Simulation summary

| Compound | Functional | Shortest Cu-C bond length (center to ligand) [angstrom] | Longest Cu-C bond length, centre to ligand [angstrom] | Intrinsic atomic orbital charge on the central Cu [e] | q_Bader(Cu), central atom [e] |
|---|---|---|---|---|---|
| gaseous CuCp2 | PBE0-D3(BJ) | 2.054 | 2.525 | 1.12 | 0.74 |